DFT results

| crystal | space group | functional | ħω_p (intraband, unscreened) [eV] | minimum principal-axis bare plasma energy ħω_p,min [eV] | energy of the lowest plasmon mode [eV] | plasmonic FOM (−Re ε/Im ε) at 633 nm | fraction of incident sunlight absorbed by an opaque specimen [%] | visible light transmission (VLT) through a 10 nm film [%] |
|---|---|---|---|---|---|---|---|---|
| MnPd$_4$Au$_4$ | I4/mmm, No. 139 | r2SCAN | 6.00 | 5.67 | 23.12 | 0.31 | 36 | 27 |